1. amorphous InGaZnO₄ with a surface OH concentration of 6.9 per nm², reaction O-H* + O-MoF5* → (O)2MoF4* + HF (later ligand exchange; following O-H* + MoF6 → O-MoF5* + HF; the grafted Mo is bonded to one O and one OH of the surface), surface cell area 1.16 nm²: RPBE//r2SCAN+rVV10 (remark: r2SCAN+rVV10 missed its lab check on barriers; one patch of a glass that a learned potential made) barrier height 0.80 eV, energy barrier of the reverse surface reaction, from adsorbed products 0.64 eV, energetic span of the reaction path, desorption included (largest rise from any state to a later one) 0.80 eV
2. OH-terminated amorphous SiO₂ (4.1 OH nm⁻²), reaction O-H* + HfI4 → O-HfI3* + HI at a full inhibitor layer of trimethoxy(propyl)silane (bound by Si(nPr)(OMe)3 + H* → SiC5H13O2* + CH4O; 2.8 per nm²), 1.45 nm² surface unit cell: HSE06-D3(BJ)//r2SCAN+rVV10 (remark: not checked against measurements; one patch of a glass that a learned potential made; the slab has a lower form) E_TS relative to the separated reactants 1.09 eV, surface reaction barrier starting from the adsorbed state 1.77 eV, increase in TS energy caused by the inhibitor, relative to the uninhibited surface, each at its best site 2.03 eV, reaction energy with the products still adsorbed, referenced to the separated reactants 1.08 eV, reaction energy between isolated reactants and isolated products 0.59 eV